Bi$_{2}$S$_{2}$Te (Pnma), (100) surface plane | r2SCAN+rVV10 | γ$_{surf}$ 0.20 J m⁻²
Nb$_{2}$Re$_{3}$Ta$_{2}$W (Pn-3m), (110) surface plane | DFT-r2SCAN | γ$_{surf}$ 3.24 J m⁻²
RhF3 (R-3c), (10-11) surface | DFT-r2SCAN | γ$_{surf}$ 1.28 J m⁻²
AlPt$_{5}$Zr (C2/m), (100) surface plane | DFT-r2SCAN | γ$_{surf}$ 2.00 J m⁻²
AlGe$_{2}$Si$_{3}$Zr$_{3}$ (Cmcm), (001) surface plane | DFT-r2SCAN | γ$_{surf}$ 1.49 J m⁻²
BaCuTe$_{3}$Y (Cmcm), (010) surface plane | DFT-r2SCAN | γ$_{surf}$ 0.47 J m⁻²
Ir$_{2}$Se$_{3}$Te$_{3}$ (Fdd2), (103) surface plane | r2SCAN+rVV10 (remark: may be polar) | γ$_{surf}$ 0.75 J m⁻²
AlAuPd$_{2}$ (P4/nmm), (001) surface plane | DFT-r2SCAN | γ$_{surf}$ 1.01 J m⁻²
Al$_{4}$GaN$_{5}$ (Cmc2$_{1}$), (310) surface plane | DFT-r2SCAN | γ$_{surf}$ 2.37 J m⁻²
Zr3Pd4P3 (Pnma), (201) surface, another cut | DFT-r2SCAN | γ$_{surf}$ 1.79 J m⁻²
GeN$_{2}$Sc$_{3}$ (P6$_{3}$/mmc), (10-11) surface plane | DFT-r2SCAN | γ$_{surf}$ 1.62 J m⁻²
GaTeI (P3m1), (11-22) surface | r2SCAN+D4 | γ$_{surf}$ 0.29 J m⁻²
AgK$_{7}$O$_{12}$Si$_{4}$ (Pm), (001) surface plane | DFT-r2SCAN (remark: perhaps lowered by a distortion) | γ$_{surf}$ 0.45 J m⁻²
Dy1 In3 O6(111) surface (Ia-3, #206) | DFT-r2SCAN | γ$_{surf}$ 0.97 J m⁻²
GaMg$_{8}$Se$_{12}$Zn$_{3}$ (Cm), (31-2) surface plane | DFT-r2SCAN | γ$_{surf}$ 0.45 J m⁻²
Pb2GaNbO6 (R3), (01-12) surface | DFT-r2SCAN | γ$_{surf}$ 0.92 J m⁻²
alpha-SSn (Pnma), (210) surface plane | DFT-r2SCAN | γ$_{surf}$ 0.30 J m⁻²
BF$_{5}$Ni (I-4), (110) surface plane | r2SCAN+U+rVV10 | γ$_{surf}$ 0.52 J m⁻²
Al$_{3}$CuY$_{2}$ (P6$_{3}$/mmc), (10-10) surface plane | DFT-r2SCAN | γ$_{surf}$ 1.34 J m⁻²
Be26PdS27 (F-43m), (110) surface | DFT-r2SCAN | γ$_{surf}$ 0.63 J m⁻²
P$_{2}$TaTi (R-3m), (0001) surface plane | DFT-r2SCAN | γ$_{surf}$ 0.64 J m⁻²
HfTaN2 (P63/mmc), (10-11) surface | DFT-r2SCAN | γ$_{surf}$ 1.77 J m⁻²
C$_{5}$TiW$_{4}$ (Amm2), (011) surface plane | DFT-r2SCAN | γ$_{surf}$ 3.27 J m⁻²
Cd2SnGeN4 (Pmn21), (010) surface | r2SCAN+rVV10 | γ$_{surf}$ 1.27 J m⁻²
GaGe$_{2}$Ni$_{3}$Si$_{3}$ (Imm2), (051) surface plane, treated as non-magnetic | DFT-r2SCAN | γ$_{surf}$ 1.12 J m⁻²
Cu$_{3}$GaMg$_{2}$ (R-3m), (11-23) surface plane | DFT-r2SCAN | γ$_{surf}$ 1.37 J m⁻²
InO$_{6}$TeTl (P4$_{2}$nm), (110) surface plane | r2SCAN+rVV10 | γ$_{surf}$ 1.25 J m⁻²
Hf$_{2}$KN$_{3}$ (I4/mmm), (112) surface plane | DFT-PBEsol | γ$_{surf}$ 1.65 J m⁻²
AlMg$_{3}$Te$_{12}$Zn$_{8}$ (P1), (100) surface plane | DFT-r2SCAN (remark: may be polar) | γ$_{surf}$ 0.39 J m⁻²
Ni2Pd3 (C2/c), (15-1) surface | DFT-r2SCAN | γ$_{surf}$ 1.56 J m⁻²
Li3Ca2AlAs2Se2 (P2/m), (10-1) surface | r2SCAN+rVV10 | γ$_{surf}$ 0.49 J m⁻²
Pd$_{5}$Tl$_{3}$ (C2/c), (33-1) surface plane | DFT-r2SCAN | γ$_{surf}$ 0.96 J m⁻²